Computed values

crystal & space group & case & functional & remark & result \\
\hline
β-Si$_3$N$_4$(0001) surface with 6.0 NH$_2$/nm² and 6.0 NH/nm² & - & reaction N-Zr(C5H5)(NH2)(NMe2)* + NH3 → N-Zr(C5H5)(NH2)2* + HNMe2 (co-reactant's ligand exchange; following N-H* + ZrCp(NMe2)3 → N-Zr(C5H5)(NMe2)2* + HNMe2 and then N-Zr(C5H5)(NMe2)2* + NH3 → N-Zr(C5H5)(NH2)(NMe2)* + HNMe2; the grafted Zr is bonded to one NH of the surface), 1.50 nm² cell & HSE06-D3(BJ)//r2SCAN+rVV10 with a ωB97M-V cluster correction & not checked against measurements & reactant adsorption energy (negative if bound) -0.40 eV; ΔE$_{rxn}$ (separated reactants → separated products) 0.28 eV; ΔE$_{rxn}$ from separated reactants to products still adsorbed on the surface 0.09 eV; energy of desorption of the volatile reaction product 0.19 eV \\
In-Ga-Zn oxide (amorphous, 3:2:1 metal atomic ratio) & - & Ga atom (bonded to 5 O; 3.87 Å from the defect) at an O vacancy holding two H (charge 0; as two H on metals; the missing O was bonded to 2 In and 2 Ga; nearest metals Ga at 1.6 Å, Ga at 1.9 Å, In at 2.9 Å, In at 3.4 Å and In at 3.5 Å) & LAK on r2SCAN geometries & such values missed their lab check; a learned potential made the glass; includes a lasting rearrangement of the glass & ⁷¹Ga NMR quadrupolar coupling parameter C_Q -17.9 MHz \\
individual Bi adatom on a bare (100)-oriented cubic TaN substrate with structural distortion & - & - & transition-state theory on r2SCAN+rVV10 with rev-vdW-DF2's prefactor & this method missed its lab check on barriers; the slab's magnetism may be an artefact; a soft, vacancy-free slab, unlike the real crystal & k$_{hop}$ per path along the easiest direction (T = 25 °C) 1.7e+07 s⁻¹; k$_{hop}$ per path along the easiest direction (T = 100 °C) 1.5e+08 s⁻¹; k$_{hop}$ per path along the easiest direction (T = 250 °C) 1.8e+09 s⁻¹; k$_{hop}$ per path along the easiest direction (T = 400 °C) 7.2e+09 s⁻¹ \\
(0001)-oriented α-Al$_2$O$_3$ with a hydroxylated surface, 15.3 bridge-bonded OH per nm² & - & reaction O-H* + O-AlEt2* → (O)2AlEt* + C2H6 (later ligand exchange; following O-H* + AlEt3 → O-AlEt2* + C2H6; the grafted Al is bonded to one O and one OH of the surface), 1.37 nm² cell & RPBE//r2SCAN+rVV10 & not checked against measurements & energy of reaction to the separated products, best of the sites examined -2.13 eV \\
clean (100) surface of silicon with buckled dimers in a p(2×2) arrangement & - & one impact of a neutral 25 eV F atom, incident along the normal, on a line that passes 1.79 Å from Si at the top and 0.84 Å from Si 1.4 Å below the top, slab at 0 K, at the moment of the greatest force on the projectile & r²SCAN & not checked against measurements; one trajectory, not a mean & P.E. w.r.t. the resting slab and a non-interacting projectile 5.19 eV \\
cation-codoped polar orthorhombic HfO$_2$ containing Ca (3.12% of cation sites) and Mo (3.12% of cation sites) & - & stress-free, one quasi-random Hf30CaMoO64 cell, uniform polarization reversal through the tetragonal structure & HSE06 on r2SCAN+rVV10 geometries & - & calculated energy gap (at the transition state) 3.5 eV \\
In-Ga-Zn oxide (amorphous, 2:1:3 metal atomic ratio) & - & O atom (bonded to 1 Ga and 4 Zn; 2.67 Å from the defect) at interstitial H (charge -1; as H on metal; nearest metals Zn at 1.6 Å, Zn at 1.7 Å, Ga at 2.5 Å, Zn at 2.5 Å and Ga at 3.0 Å) & r²SCAN & not checked against measurements; a learned potential made the glass; usually not the lowest form at this charge; without the cell's charged background, about 0.2 eV higher per unit of positive charge; with the core hole its sign may differ & O 1s XPS binding energy shift (initial-state approximation) referenced to the mean of all O sites in the defect-free film 0.00 eV; initial-state ΔBE(O 1s) vs. the same atom without the defect 0.14 eV \\
wurtzite AlN & P6$_3$mc, No. 186 & Mg$_{Al}$–Sc$_{Al}$ pair, charge -1 & r²SCAN & - & Bader atomic charge at a single N site (distance to defect centre: 1.3 Å) -2.20 e; Bader atomic charge at a single N site (distance to defect centre: 2.0 Å) -2.37 e; q$_{Bader}$(N) averaged over 2 atoms 2.6 Å from the defect center -2.26 e; q$_{Bader}$(Al) averaged over 2 atoms 2.7 Å from the defect center 2.40 e; q$_{Bader}$(N) averaged over 2 atoms 3.1 Å from the defect center -2.37 e; Bader atomic charge at a single N site (distance to defect centre: 3.4 Å) -2.27 e \\
CW & P-6m2, No. 187 & interstitial N (N$_{i}$) diffusion, at rest N takes a site of C and pushes that atom out, in the fastest direction, nearly isotropic & r2SCAN+rVV10 + harmonic transition-state theory on rescaled r2SCAN geometries and vibrations & not checked against measurements; a lower path may have been missed; most of the impurity would be trapped at vacancies, so a measured diffusivity would be lower & log₁₀ D (D in m²/s) at 100 °C -38.7; log₁₀ D (D in m²/s) at 400 °C -23.9; log₁₀ D (D in m²/s) at 800 °C -17.0; activation energy for diffusion from the Arrhenius slope at 400 °C 2.47 eV; base-10 logarithm of the Arrhenius prefactor for diffusion in m²/s at 400 °C -5.4 \\
CF$_4$ on α-cristobalite SiO$_2$ (101) with 4.9 F per square nanometre & - & coverage 0.61 per nm², intact & r2SCAN+rVV10 & not checked against measurements & E$_{ads}$ (negative for stable adsorption) -0.24 eV \\
gaseous SiH(NHMe) & - & name: hydrido(methylamido)silicon & G0W0@ωB97X-D3(BJ)//ωB97X-D3(BJ) & - & binding energy of occupied level 1, counted from the highest, with levels of like energy grouped 8.8 eV; binding energy of occupied level 2, counted from the highest, with levels of like energy grouped 10.2 eV; binding energy of occupied level 3, counted from the highest, with levels of like energy grouped 12.5 eV; binding energy of occupied level 4, counted from the highest, with levels of like energy grouped 14.2 eV; binding energy of occupied level 5, counted from the highest, with levels of like energy grouped 15.4 eV; binding energy of occupied level 6, counted from the highest, with levels of like energy grouped 16.1 eV \\
pristine Ru(0001) slab & - & gain peak (mostly the umbrella of CH3 bonded to Ru and Si) in the infrared difference spectrum (after less before, reacting groups only, field normal to the surface, 20 cm-1 line width) of the step SiHMe3 → SiMe3* + H*, 1.0 nm² cell & r2SCAN+rVV10 & not checked against measurements; the product may have lower forms & increase in I$_{IR}$ per cell, reported as one line of the same peak amplitude 2.6 km/mol \\
O monovacancy next to 2 Al substituted for 2 Hf near the interface of amorphous InGaZnO$_4$ capped with amorphous HfO$_2$ & - & 0.0 Å into the amorphous HfO2 from interface 1 & r²SCAN & one site in one model; shallow levels aren't counted; the defect moves or rebonds away from this site; includes a wider rearrangement of the stack & preferred charge state for a Fermi level at the valence band top of amorphous InGaZnO$_4$ 2 e; thermodynamically stable charge state for E$_F$ at the a-InGaZnO$_4$ CBM 0.00 e \\
amorphous In$_2$O$_3$ & - & O atom (neighbours In at 2.06 Å (which has 4 O), In at 2.10 Å (5 O), In at 2.21 Å (6 O); 2.65 Å from the defect) at an O vacancy (charge +2; the missing O was bonded to 3 In; nearest metals In at 2.1 Å, In at 2.2 Å, In at 2.5 Å, In at 3.4 Å and In at 3.8 Å) & LAK on r2SCAN geometries & such values missed their lab check; a learned potential made the glass & ¹⁷O QCC (C_Q) 5.58 MHz; asymmetry η$_Q$ of the quadrupole coupling tensor 0.31 \\
the intermediate in the aqueous cleavage of the Ge-O bond of Ge(GeH3)3-OGeH3 (a cluster model of germanium's native oxide) by HF with H3O⁺ & - & 3 further explicit waters, etchant at 1 mol/L, its parts already together, associative path; at this point: adduct & ωB97M-V/SMD//B3LYP-D4 & - & Wiberg bond order (WBO) of the germanium–oxygen bond to the leaving group 0.20; IAO atomic charge at the Ge centre 0.42 e; leaving O atom charge (IAO) -0.81 e; Wiberg bond index (WBI) for the new Ge-F bond 0.39 \\
baddeleyite-type HfO$_2$ & - & Lu$_{Hf}$–Zr$_{Hf}$ pair, charge +1, spin 1, about C1 symmetry, nucleus: Lu with 7 O at 2.13 to 2.43 Å, part of the defect, 2.25 Å from the atom with the most spin & r2SCAN on HSE06 geometries & - & N↑ − N↓ in the atom's Voronoi cell 0.025 electrons \\